First-principles data

SrIrBN(100) surface in P4/nmm, 5.6 Å film by MACE-MPA-0 (machine-learned potential) => surface formation energy 1.5 J/m^2
CoPd₂(001) surface in C2/m, 5.9 Å film by GGA-PBEsol => surface formation energy 1.6 J/m^2
Nb₄Mo₃Ru₂(101̄0) surface in P3̄m1, 7.7 Å film by r2SCAN+rVV10 (remark: doubtful: it includes the strain energy of another functional's geometry) => surface formation energy 3.2 J/m^2
KAuCl2 in C2/m, (100) surface, 8.1 Å film by GGA-PBEsol => surface formation energy 0.1 J/m^2
Nb₅Co(100) surface in Cmmm, 9.1 Å film by MACE-MPA-0 (machine-learned potential) => surface formation energy 2.0 J/m^2
ZrTi₄Ir(100) surface in C2/m, 16.1 Å film by rev-vdW-DF2 (remark: doubtful: it includes the strain energy of another functional's geometry) => surface formation energy 2.5 J/m^2
La₂Fe₂P₂N(110) surface in C2/m, 3.5 Å film by r²SCAN => surface formation energy 1.2 J/m^2
EuPtGe in P213, (001) surface, 12.9 Å film by MACE-MPA-0 (machine-learned potential) => surface formation energy 0.9 J/m^2
Hf₆PtSe₂(101̄0) surface in P6̄2m, 19.2 Å film by r2SCAN+SOC (remark: doubtful: it includes the strain energy of another functional's geometry) => surface formation energy 1.2 J/m^2
CaScSe₂(101̄0) surface in R3̄m, 3.4 Å film by r2SCAN+SOC (remark: doubtful: it includes the strain energy of another functional's geometry) => surface formation energy 1.0 J/m^2
LiNbIrAl(110) surface in F4̄3m, 4.3 Å film by MACE-MPA-0+D3(BJ) (machine-learned potential) => surface formation energy 2.4 J/m^2
CdAs2 in P41212, (001) surface, 5.1 Å film by HISS (remark: doubtful: it includes the strain energy of another functional's geometry) => surface formation energy 0.4 J/m^2